Calculated properties

r2SCAN+rVV10 predicts that a free-standing (-111) film of 6 cation layers cut from monoclinic (P21/c) Hf0.5Zr0.5O2 (Hf and Zr in alternate planes, with 2 H2O taken up on each face, doped with 2 N for O and 1 O vacancy per 44 Å² cell, dopants in the second cation layer at the face with the higher vacuum level before doping) (remark: not checked against measurements) has a mean cation coordination number of N of 4, an average N–ligand distance in the first coordination shell of 2.130 angstrom, a ⟨q_Bader⟩ of N of -1.69 e, a shortest distance from O vacancy to N of 2.26 Å, a shortest interatomic distance d(N–N) of 3.70 angstrom and a bond-vector change averaged over bonds far from the dopants of 0.01 angstrom.